{"compound": "SnRh5Fe2", "space_group": "Pbam", "method": "r2SCAN with spin–orbit coupling", "anisotropy constant K [MJ/m³]": 0.48, "E_MAE [meV per magnetic atom]": 0.17, "anisotropy field [T]": 1.2, "magnetic hardness parameter": 0.80, "upper limit of the energy product [kJ/m³]": 184, "magnetization due to electron spin [T]": 0.96}